Simulation summary

- Ag2Cu2F7 [C2/m]: r²SCAN+U magnetic moment per atom 0.18 Bohr magnetons per atom
- OsBr<sub>3</sub>Cl [Cc, No. 9]: r²SCAN+rVV10 cell volume per atom 26.9 A^3/atom